Within r2SCAN, Y3Sn4 (space group Cmcm, orthorhombic) is found to have a volume of 27.4 Å3/atom. a Ti4NiZn(110) slab (space group P4/mmm, tetragonal) (8.4-Å-thick slab) was studied in SevenNet-0 (machine-learned potential), where its surface energy σ equals 1.66 J m-2. Within HSE06, Pt4PdNi5 (space group P4/mmm, tetragonal) is found to have an electronic DOS in a window of about ±0.2 eV centered on the Fermi energy of 0.361 states/eV per atom, a spin polarization P close to the Fermi level of -42.55 % and a maximum atom-resolved spin moment of 1.275 μ_B. Sn substituting for Al (14-fold site) in CaCu4Al8 (space group C2/m) (1 in 16) was studied in LDA, where its electronic DOS in a window of about ±0.4 eV centered on the Fermi energy equals 0.260 states/eV per atom. The (11-20) surface of ThCu2P2 (space group P-3m1) (4.0 Å film) was studied in HSE12s, where its computed minimum vertical band gap equals 1.232 eV. Hf substituting for Ta (site 2 of 2) in TaNbP2 (space group C2) (1 in 9) was studied in r2SCAN, where its length of lattice vector a equals 4.719 angstrom, its b-axis lattice constant equals 11.47 angstrom, its unit-cell parameter c equals 7.462 angstrom, its ⟨dNN⟩ (dopant site, 6-fold coordination) equals 2.576 angstrom and its relative change in mean atomic volume equals 0.581 %. Within r2SCAN, Si_Ga (site 3 of 7) in ordered In0.125Ga0.875P (space group R3m, rhombohedral) (1 out of 21) is found to have a length of lattice vector a of 3.896 angstrom, a unit-cell parameter c of 76.13 angstrom, a ⟨dNN⟩ (dopant site, 4-fold coordination) of 2.283 angstrom and a relative change in mean atomic volume of -0.304 %. Pd substituting for Rh in Mg5RhAg (space group P4/mmm) (1 in 4) was studied in SevenNet-l3i5 (machine-learned potential), where its energy of substitution equals -0.27 eV.